Task: estimate the LDA result for In3As2P [Cmc21, no. 36] (remark: doubtful: it includes the strain energy of another functional's geometry).
Answer: formation energy referenced to the P63mc phases of InP and InAs 1.377 meV atom⁻¹

Task: estimate the r²SCAN result for Pb3GeSi4C4Sn4 [C2].
Answer: average DOS within approximately ±0.4 eV of the Fermi level 0.144 states/eV per atom and formation energy referenced to the I212121 phases of GeSiCSn and PbSiCSn 28.33 meV atom⁻¹